hexagonal Ti5VSn3 [P6_3/mcm] was studied in GGA-PBE, where its a-axis lattice constant equals 8.229 angstrom and its c-axis lattice parameter equals 5.563 angstrom.